## ordered In0.5Al0.5As0.5Sb0.5 in Pmm2
PBEsol results
isotropic aggregate V_S: 2.355 km/s
θ_D from the mean sound velocity: 256.0 K